* Ti2Cr2C3 [C2/m]: hybrid DFT (HSE06) electronic DOS in a window of about ±0.2 eV centered on the Fermi energy 0.470 states/eV per atom
* HfMnAu4 [P4/mmm], at p = 8 GPa: DFT (PBEsol) total magnetic moment per atom 0.65 μB per atom